| crystal | theory | mean density of states in a window of roughly ±0.4 eV centred on EF [states/eV per atom] |
|---|---|---|
| CsCl-type ZrRu | optB88-vdW | 0.343 |